Computed values

According to HSE06, interstitial Cu inside the layer in free-standing monolayer 2H-MoSe2 (remark: the same atoms are lower as another defect; such sites, shapes and spins missed their lab check) has a distance from the Cu atom to its nearest neighbour, Se (charge +1) of 2.21 Å, a Bader charge of the Cu atom (charge +1) of 0.26 e, a net spin moment (charge 0) of 1 μB, a distance from the Cu atom to its nearest neighbour, Se (charge 0) of 2.29 Å and a Bader charge of the Cu atom (charge 0) of 0.18 e.
According to DD-RSH-CAM, a Cu interstitial defect (Cu_i) in magnesium zinc selenide (MgZn3Se4) (space group P-43m) (an ordered alloy) has a distance from the Cu atom to its nearest neighbour, Se (charge +1) of 2.50 Å.